First-principles data

Q: What does HSE06 hybrid DFT give for Ag1 Cu1 In4 Sn4 (#38) (remark: doubtful: the cell and its end members may not have kept one structure)?
A: The energy of mixing from AgIn2Sn2 and CuIn2Sn2 in the Fmm2 structure is 9.843 meV/atom.

Task: estimate the r²SCAN-L result for Cu1 Sc1 Si1 (#194) (+1.6% (0001) biaxial strain).
Answer: density of states within about 0.2 eV of the Fermi level 0.406 states/eV per atom, energy relative to the unstrained cell 4.557 meV/atom and mean in-plane stress, positive in tension 3.689 GPa